DFT results

interstitial H at the interface between SiO2 and Si0.75Ge0.25(110) strained to the Si lattice, 0.4 Å into the amorphous SiO2 from interface 1, bonded to 1 Si at charge +1, bonded to 1 Si at charge -1
functional: HISS
remark: one site in one model; a metastable level in HSE06; its rebonding leaves an atom further out short of a bond; the same calculation in HSE06 missed its lab check
(0/-1) charge transition level above the VBM of Si0.75Ge0.25: 0.23 eV

interstitial hydrogen near the interface of a HfO2/SiO2 stack on Si0.75Ge0.25(001) strained to the Si lattice, 1.4 Å into the amorphous SiO2 from interface 4, the lower (001) face of Si0.75Ge0.25 against SiO2, bonded to 1 Si at charge +1, bonded to 1 Si at charge -1
functional: HISS
remark: one site in one model; its rebonding leaves an atom further out short of a bond; the same calculation in HSE06 missed its lab check
(+1/0) charge transition level above the VBM of Si0.75Ge0.25: 0.26 eV
(0/-1) charge transition level above the VBM of Si0.75Ge0.25: 0.97 eV